Formula	Symmetry	Case	Theory	Remark	Result
HgZnSSe	R3m	neutral S vacancy, 28-atom cell	HSE06	-	calculated largest eigenvalue gap in the neighborhood of the Fermi level 1.320 eV; calculated energy gap between occupied and unoccupied states 1.320 eV
BaRuSbO₆	P312	neutral Ba interstitial, 27-atom cell, from the pure elements	MS-B86bl	doubtful: it includes the strain energy of another functional's geometry	defect formation energy -3.00 eV
HfNb₂TiO₈	Pmm2	neutral Nb vacancy (site 1 of 2), 24-atom cell, from the pure elements	PET-MAD-S 1.6 (machine-learned potential)	doubtful	defect formation energy 4.37 eV
Fe₃Pd₂Pt₂Ni₂	Cm	-	r2SCAN	-	atomic volume 13.3 Å³ per atom